| Formula | Case | Functional | Remark | log10 of the rate in s⁻¹ at which a free site reacts over the barrier with the gas at 1 Torr, 250 °C | log10 of the rate in s⁻¹ at which a free site reacts over the barrier with the gas at 1 Torr, 600 °C | log10 of the rate coefficient in s⁻¹ for crossing the activation barrier from the adsorbed state, 25 °C | log10 of the rate coefficient in s⁻¹ for crossing the activation barrier from the adsorbed state, 250 °C | log10 of the rate coefficient in s⁻¹ for crossing the activation barrier from the adsorbed state, 600 °C |
|---|---|---|---|---|---|---|---|---|
| bare amorphous HfO₂ surface | etch step CHF3(g) → CF2 (near the surface, with no covalent bond to it) + F (on 1 Hf) + H (on 1 O) (CHF3 breaking its C-F bond), cell area 1.19 nm² | transition-state theory on rev-vdW-DF2//r2SCAN+rVV10 | not checked against measurements; one patch of a glass that a learned potential made | 4.5 | 3.7 | 6.5 | 9.2 | 10.7 |